With TM, we obtain for Ni6CuAgAl4 (space group I4/mmm) a cell volume per atom of 11.8 Å^3/atom.
Calculations on AcLaTl2Te4 (space group P2/m) with hybrid DFT (HSE06) yield a cell volume per atom of 39.5 Å^3/atom.
Calculations on FePt4 (space group I4/m) with MACE-MPA-0 (machine-learned potential) yield a cell volume per atom of 15.1 Å^3/atom.
With DFT (r2SCAN), we obtain for Sr3Ga2As4 (space group C2/c) a cell volume per atom of 27.1 Å^3/atom.
Calculations on SnPb5S3TeSe2 (space group Cm) with DFT-PBEsol yield a cell volume per atom of 27.4 Å^3/atom.
With DFT (r2SCAN), we obtain for Al4NP3 (space group R3m) a cell volume per atom of 17.8 Å^3/atom.
With PET-OMat-S+D3(BJ) (machine-learned potential), we obtain for ordered MoS1.5Te0.5 (space group Cm) a cell volume per atom of 19.1 Å^3/atom.
With DFT-PBEsol, we obtain for Ta4NbW (space group P4/mmm) a cell volume per atom of 17.3 Å^3/atom.